Within r2SCAN+rVV10, polar orthorhombic (Pca21) Hf0.5Zr0.5O2 with Ge on 6.25% of the cation sites (cell and ions relaxed to zero stress, single Hf15Zr15Ge2O64 SQS cell) (remark: not checked against measurements) is found to have a mean optical permittivity of 4.85.
Within HSE, polar orthorhombic (Pca21) HfO2 with Ta on 6.25% of the cation sites and N on 3.12% of the anion sites (stress-free, one quasi-random Hf30Ta2O62N2 cell) (remark: not checked against measurements) is found to have a mean optical permittivity of 4.56.
t-phase Hf0.5Zr0.5O2 (space group P42/nmc) with 6.25 cation% La and 6.25 cation% P (cell and ions relaxed to zero stress, single Hf14Zr14La2P2O64 SQS cell) was studied in DFT-LDA (remark: not checked against measurements; the tetragonal cell is distorted, and is tetragonal only on average; the cell is held, and may deform if free), where its mean optical permittivity equals 5.17.
Within GGA-PBEsol, t-phase Hf0.5Zr0.5O2 (space group P42/nmc) with 12.5 cation% Ga and 12.5 cation% Nb (cell and ions relaxed to zero stress, single Hf12Zr12Ga4Nb4O64 SQS cell) (remark: not checked against measurements; the tetragonal cell is distorted, and is tetragonal only on average) is found to have a mean optical permittivity of 5.43.
P42/nmc tetragonal Hf0.5Zr0.5O2, La on 12.5% of cation sites, compensating O vacancies on 3.12% of O sites (cell and ions relaxed to zero stress, single Hf14Zr14La4O62 SQS cell) was studied in r2SCAN+rVV10 (remark: not checked against measurements; the tetragonal cell is distorted, and is tetragonal only on average), where its mean optical permittivity equals 4.85.
nitrogen-doped Hf0.5Zr0.5O2, monoclinic P21/c polymorph, 3.12% anion-site substitution, 1.56% of O sites vacant as compensation (cell and ions relaxed to zero stress, single Hf16Zr16O61N2 SQS cell) was studied in r2SCAN+rVV10 (remark: not checked against measurements), where its mean optical permittivity equals 4.80.
Within GGA-PBEsol, P42/nmc tetragonal HfO2, Al on 6.25% of cation sites, compensating O vacancies on 1.56% of O sites (in-plane cell vectors of the polar phase's (111) plane scaled by 0% biaxial strain, own orientation of lowest energy, one special quasi-random Hf30Al2O63 cell) (remark: not checked against measurements; the tetragonal cell is distorted, and is tetragonal only on average) is found to have a mean optical permittivity of 5.01.
Within DFT-LDA, O-deficient, In-doped monoclinic Hf0.5Zr0.5O2 (P21/c), 12.5% of cation sites holding In and 3.12% of O sites empty for charge neutrality (cell and ions relaxed to zero stress, single Hf14Zr14In4O62 SQS cell) (remark: not checked against measurements) is found to have a mean optical permittivity of 5.02.
Within DFT-LDA, P42/nmc tetragonal HfO2, Gd on 6.25% of cation sites, compensating O vacancies on 1.56% of O sites (in-plane cell vectors of the polar phase's (111) plane scaled by +3% biaxial strain, own orientation of lowest energy, one special quasi-random Hf30Gd2O63 cell) (remark: not checked against measurements; the tetragonal cell is distorted, and is tetragonal only on average) is found to have a mean optical permittivity of 5.07.
t-phase ZrO2 (space group P42/nmc) with 3.12 cation% Ga and 3.12 cation% Nb (cell and ions relaxed to zero stress, single Zr30GaNbO64 SQS cell) was studied in HSE (remark: not checked against measurements), where its mean optical permittivity equals 4.74.
tetragonal (P42/nmc) Hf0.5Zr0.5O2 with La on 6.25% of the cation sites, Ti on 3.12% of the cation sites and compensating vacancies on 1.56% of the O sites (stress-free, one quasi-random Zr15Hf14La2TiO63 cell) was studied in r²SCAN (remark: not checked against measurements; the tetragonal cell is distorted, and is tetragonal only on average), where its mean optical permittivity equals 4.87.
polar orthorhombic (Pca21) HfO2 with Ca on 3.12% of the cation sites and compensating vacancies on 1.56% of the O sites (stress-free, one quasi-random Hf31CaO63 cell) was studied in r2SCAN+rVV10 (remark: not checked against measurements), where its mean optical permittivity equals 4.67.
Within GGA-PBEsol, P42/nmc tetragonal ZrO2, La on 12.5% of cation sites, compensating O vacancies on 3.12% of O sites (in-plane cell vectors of the polar phase's (111) plane scaled by +2% biaxial strain, own orientation of lowest energy, one special quasi-random Zr28La4O62 cell) (remark: not checked against measurements; the tetragonal cell is distorted, and is tetragonal only on average) is found to have a mean optical permittivity of 5.36.
tetragonal (P42/nmc) Hf0.5Zr0.5O2 with Ca on 3.12% of the cation sites and compensating vacancies on 1.56% of the O sites (clamped to the polar phase's (111) plane at -3% biaxial strain, in its own lowest orientation, one quasi-random Zr16Hf15CaO63 cell) was studied in DFT-LDA (remark: not checked against measurements; the tetragonal cell is distorted, and is tetragonal only on average), where its mean optical permittivity equals 5.12.
Within DFT-LDA, t-phase ZrO2 (space group P42/nmc) with 6.25 cation% La and 6.25 cation% Nb (in-plane cell vectors of the polar phase's (001) plane scaled by -2% biaxial strain, own orientation of lowest energy, one special quasi-random Zr28La2Nb2O64 cell) (remark: not checked against measurements) is found to have a mean optical permittivity of 5.63.
vacancy-compensated Cr-doped Pca2₁ HfO2, Cr on 12.5% of cation sites and vacancies on 3.12% of O sites (cell and ions relaxed to zero stress, single Hf28Cr4O62 SQS cell) was studied in r2SCAN+rVV10 (remark: not checked against measurements), where its mean optical permittivity equals 4.82.
Within r2SCAN+rVV10, tetragonal P42/nmc ZrO2 with Ti substituting 6.25% of the cations (in-plane cell vectors of the polar phase's (001) plane scaled by -1% biaxial strain, own orientation of lowest energy, one special quasi-random Zr30Ti2O64 cell) (remark: not checked against measurements) is found to have a mean optical permittivity of 5.16.
Within DFT-LDA, O-deficient, Tm-doped monoclinic HfO2 (P21/c), 12.5% of cation sites holding Tm and 3.12% of O sites empty for charge neutrality (cell and ions relaxed to zero stress, single Hf28Tm4O62 SQS cell) (remark: not checked against measurements) is found to have a mean optical permittivity of 4.84.
P42/nmc tetragonal ZrO2, In on 6.25% of cation sites, compensating O vacancies on 1.56% of O sites (in-plane cell vectors of the polar phase's (111) plane scaled by -2% biaxial strain, own orientation of lowest energy, one special quasi-random Zr30In2O63 cell) was studied in DFT-LDA (remark: not checked against measurements), where its mean optical permittivity equals 5.53.
Within r²SCAN, (Gd,Ge):ZrO2, tetragonal P42/nmc, 12.5% Gd plus 6.25% Ge cation-site substitution with compensating vacancies on 3.12% of O sites (cell and ions relaxed to zero stress, single Zr26Gd4Ge2O62 SQS cell) (remark: not checked against measurements; the tetragonal cell is distorted, and is tetragonal only on average) is found to have a mean optical permittivity of 4.87.
vacancy-compensated Er-doped Pca2₁ ZrO2, Er on 6.25% of cation sites and vacancies on 1.56% of O sites (cell and ions relaxed to zero stress, single Zr30Er2O63 SQS cell) was studied in HSE (remark: not checked against measurements), where its mean optical permittivity equals 4.61.
Within GGA-PBEsol, P42/nmc tetragonal ZrO2, Sr on 3.12% of cation sites, compensating O vacancies on 1.56% of O sites (in-plane cell vectors of the polar phase's (001) plane scaled by 0% biaxial strain, own orientation of lowest energy, one special quasi-random Zr31SrO63 cell) (remark: not checked against measurements; the tetragonal cell is distorted, and is tetragonal only on average) is found to have a mean optical permittivity of 5.41.
HfO2:Gd,Ti (P21/c monoclinic), Gd on 6.25% and Ti on 3.12% of cation sites, compensating vacancies on 1.56% of O sites (cell and ions relaxed to zero stress, single Hf29Gd2TiO63 SQS cell) was studied in HSE (remark: not checked against measurements), where its mean optical permittivity equals 4.25.
Within r2SCAN+rVV10, monoclinic HfO2, space group P21/c, with Sc on 9.38% and P on 9.38% of cation sites (cell and ions relaxed to zero stress, single Hf26Sc3P3O64 SQS cell) (remark: not checked against measurements) is found to have a mean optical permittivity of 4.41.